Calculations on CuAgAl2Se4 (space group I-4) (1 + 1 superlattice) with PET-MAD-S 1.6 (machine-learned potential) yield a bulk modulus of 61 GPa.